At the HSE06 level, monoclinic Mn₂GeI₆ [C2/m, monoclinic] shows a theoretical band gap of 2.98 eV. At the HSE12 level, trigonal Cu₂Al₃ [P3̄m1, trigonal] (+1.6% uniaxial strain along [1-100]) shows a theoretical band gap of 0.00 eV. According to HSE06, tetragonal ordered InAs₀.₂₅Sb₀.₇₅ [I4̄2m, tetragonal] has a theoretical band gap of 0.26 eV. According to HSE06, monoclinic IrHgSe₄ [P2/m, monoclinic] has a theoretical band gap of 0.00 eV.